At the r²SCAN level, an O atom (bonded to 3 In and 1 Ga; 3.69 Å from the defect) at an O vacancy with one H 4.0 Å away (charge +1; as H on metal; the missing O was bonded to 1 In and 2 Zn; the metals nearest to the vacant site are Zn at 1.8 Å, In at 2.2 Å, Zn at 2.3 Å, In at 2.8 Å and Ga at 3.1 Å) in InGaZnO4 quenched into the amorphous state at 270 K ps⁻¹ (remark: not checked against measurements; a learned potential made the glass; includes a lasting rearrangement of the glass; without the cell's charged background, about 0.2 eV higher per unit of positive charge; with the core hole its sign may differ) shows an initial-state O 1s binding-energy shift (relative to its element's mean in the defect-free film) of -0.13 eV and an initial-state O 1s binding-energy shift (relative to the same atom without the defect) of 0.17 eV. At the r2SCAN ΔSCF on r2SCAN+rVV10 geometries level, an F atom (bonded to Xe) of intact adsorbed XeF2 on clean monoclinic HfO2(-111) slab (coverage 0.76 × 10¹⁴ cm⁻²) (remark: its lab check passed, but had no case like this; at best metastable, as a reacted form is lower; less sure, as electrons probably drifted into a level that the hole pulls down) shows a core-level F 1s binding energy (from the vacuum level of the adsorbate-free surface, calibrated to one measured line) of 690.62 eV.